{"compound": "ZrGeO4", "space_group": "I41/a", "system": "-1.5% biaxial strain in the (001) plane", "method": "HSE06", "computed energy gap [eV]": 6.00}
{"compound": "Pd2Au3CoIn3", "space_group": "P-62m", "system": "at 5 GPa", "method": "PBEsol+SOC", "computed energy gap [eV]": 0.00}
{"compound": "SbGa3Se4Te2", "space_group": "Cm", "system": "+1.6% uniaxial strain along [100]", "method": "evGW0@r2SCAN", "computed energy gap [eV]": 1.50}
{"compound": "hexagonal TmCuGe", "space_group": "#186", "method": "HSE06", "computed energy gap [eV]": 0.00}
{"compound": "triclinic Ag5Cu2Au", "space_group": "#1", "method": "r2SCAN", "computed energy gap [eV]": 0.00}
{"compound": "Ti3Ru3C4", "space_group": "P3m1", "method": "HSE06", "computed energy gap [eV]": 0.47}
{"compound": "CdPb5O6", "system": "free-standing 2D crystal", "method": "LDA", "computed energy gap [eV]": 2.43}
{"compound": "LiZn2AlSe4", "space_group": "I-4", "system": "on the lattice of LiCd2AlSe4", "method": "sX-LDA", "computed energy gap [eV]": 2.42}
{"compound": "monoclinic AgHg2GaSe3S", "space_group": "#8", "method": "HSE06", "computed energy gap [eV]": 0.75}
{"compound": "orthorhombic NiCuSn", "space_group": "#74", "system": "at 4.5 GPa", "method": "HISS", "computed energy gap [eV]": 0.00}
{"compound": "Cd2Hg2Te3S", "space_group": "P1", "system": "-3% uniaxial strain along [001]", "method": "HSE03", "computed energy gap [eV]": 0.52}
{"compound": "monoclinic CdZn5STe3Se2", "space_group": "#6", "system": "on the lattice of MgZn5STe3Se2", "method": "TASK", "computed energy gap [eV]": 2.09}
{"compound": "tetragonal Bi3S3O2", "space_group": "#139", "system": "at 3 GPa", "method": "evGW@r2SCAN", "computed energy gap [eV]": 0.69}
{"compound": "α-tungsten hexachloride", "method": "DD-RSH-CAM", "computed energy gap [eV]": 3.74}
{"compound": "rhombohedral Li4CuCl5", "space_group": "#160", "method": "r2SCAN", "computed energy gap [eV]": 2.28}
{"compound": "RhCuF6", "space_group": "Cm", "method": "LDA", "remark": "doubtful", "computed energy gap [eV]": 0.00}